DFT results

CaLaN4 (space group C2) was studied in r²SCAN (remark: metallic, and in good metals electrons carry most of the heat), where its electronic part of the thermal conductivity at 300 K derived from the electrical resistivity via the W–F law equals 31 W m⁻¹ K⁻¹, its B/G equals 2.36, its longitudinal speed of sound equals 5.29 km s⁻¹, its transverse elastic wave velocity vt equals 2.75 km s⁻¹, its vm equals 3.08 km s⁻¹, its Debye temperature (ΘD) equals 381 K and its κph,min equals 1.0 W m⁻¹ K⁻¹.

Within r2SCAN+U, FePbP₂O₇ (space group P2₁/c) is found to have a formation energy per atom of -2.25 eV/atom.

Within r²SCAN, MgScCa₂O (space group P4/mmm) is found to have a Fermi-level DOS projected onto Ca 3d orbitals (per eV per Ca atom) of 0.54, a Fermi-level DOS projected onto Sc 3d orbitals (per eV per Sc atom) of 0.55 and a Fermi-level DOS projected onto O 2p orbitals (per eV per O atom) of 0.010.

GaZnV₄N₂ (space group P6̄m2) was studied in r²SCAN, where its Fermi-level DOS projected onto V 3d orbitals (per eV per V atom) equals 0.89, its Fermi-level DOS projected onto Zn 3d orbitals (per eV per Zn atom) equals 0.012, its Fermi-level DOS projected onto Ga 4s orbitals (per eV per Ga atom) equals 0.009, its Fermi-level DOS projected onto Ga 4p orbitals (per eV per Ga atom) equals 0.092 and its Fermi-level DOS projected onto N 2p orbitals (per eV per N atom) equals 0.065.

half-Heusler SnInLi was studied in r²SCAN, where its absorptive part of the interband relative permittivity at 3 eV equals 34 and its absorptive part of the interband relative permittivity at 5 eV equals 4.2.

Within r2SCAN+rVV10, Na₄P₂Se₆ (space group Cmce) is found to have a formation energy per atom of -0.84 eV/atom.

Sn₂Rh₂Ba (space group I4/mmm) was studied in r²SCAN, where its average volume per atom equals 24.3 A^3/atom.

Zn₂Ni₉Sb (space group P4/mmm) was studied in r²SCAN, where its maximum ρλ over the transport axes equals 33.9 ×10⁻¹⁶ Ω m².

Au₄Cu₂Pd₃ (space group C2/m) was studied in r²SCAN, where its formation energy per atom equals -0.11 eV/atom.

NaLa(SO₄)₂·H₂O (space group P3₁21) was studied in r²SCAN, where its basal-plane hole effective mass equals 8.5 m_0.

Zn₃AuMn (space group Cmcm) was studied in r²SCAN, where its magnetic moment equals 0.00 μB/atom.

Mo₂WO₆ (space group P4₂/mnm) was studied in r2SCAN+U, where its magnetic moment equals 0.00 μB/atom.

Tb₂Te₃ (space group Fddd) was studied in r2SCAN+rVV10, where its electron density-of-states effective mass equals 0.88 m_0, its effective density of states at the conduction band edge at 300 K equals 2.1e+19 cm^-3, its E_CB2 − E_CB1 equals 0.00 eV, its hole mass equals 0.48 m_0, its hole DOS mass mdh equals 0.84 m_0 and its Nv at 300 K equals 1.9e+19 cm^-3.

IrLa₈Se₄S₃ (space group R3̄m) was studied in r2SCAN+rVV10, where its plasma frequency ωp equals 1.76 eV, its Fermi velocity vF (rms) equals 2.41 ×10⁵ m/s and its ρλ equals 42.8 ×10⁻¹⁶ Ω m².

Within r²SCAN, Al₄Au₃CuLa₂ (space group P4̄m2) is found to have an absolute value of the nuclear quadrupole coupling constant of copper of 6.23 MHz and a highest NQR transition frequency for Cu of 3.12 MHz.

Within r2SCAN+rVV10, C2HAgN4O2 (space group P21/c) is found to have a hole effective mass along b of 4.9 m_0, a m* of holes at 2° from the c-axis of 5.4 m_0 and a hole effective mass mh* at 2° from the (100) normal of 30 m_0.